First-principles data

According to DFT-PBEsol, a 2D form of gallium(II) sulfide has an electron affinity of 4.0 eV.
According to DFT-PBEsol, a 2D form of bismuth(III) telluride has an electron affinity of 4.2 eV.
At the DFT (r2SCAN) level, a 2D form of ordered In₀.₅Ga₀.₅S (constrained to the InGaSe₂ lattice) (remark: doubtful) shows an electron affinity of 4.9 eV.
According to DFT-PBEsol, a 2D form of Ga₆Se₅S (remark: doubtful) has an electron affinity of 3.7 eV.
According to HSE06@PBE, a 2D form of ordered GaTe₀.₅Se₀.₅ (remark: doubtful) has an electron affinity of 3.9 eV.
At the DFT-PBEsol level, a 2D form of SnPtSe₄ (-3% in-plane biaxial strain) shows an electron affinity of 4.7 eV.
At the DFT-PBEsol level, a 2D form of ZrSSe (remark: doubtful) shows an electron affinity of 5.2 eV.
According to DFT (LDA), a sheet of InTe (+1% biaxial strain in its plane) has an electron affinity of 4.1 eV.
According to HSE06@PBE, a 2D form of ordered GaSe₀.₅S₀.₅ (remark: doubtful) has an electron affinity of 3.6 eV.
According to hybrid DFT (HSE06), a 2D form of MgSn₃O₄ (remark: doubtful) has an electron affinity of 2.4 eV.
At the optB88-vdW level, a 2D form of Ga₆TeSe₂S₃ (uniaxial strain of +1.6% parallel to the shortest primitive vector) (remark: doubtful) shows an electron affinity of 4.2 eV.
At the DFT (LDA) level, a 2D form of ZnPb₂O₃ shows an electron affinity of 2.2 eV.
At the MS2 level, a 2D form of GST124 (+0.75% in-plane biaxial strain) (remark: doubtful) shows an electron affinity of 4.3 eV.
At the DFT (r2SCAN) level, a 2D form of Hf₂TiSnS₈ shows an electron affinity of 5.8 eV.
At the DFT (LDA) level, a 2D form of tin(II) sulfide (constrained to the SnSe lattice) shows an electron affinity of 3.8 eV.
According to revPBE+D3(BJ), a 2D form of gold monoiodide (remark: doubtful: it relaxed to a cell whose proportions differ from the given one's by over 8%) has an electron affinity of 3.0 eV.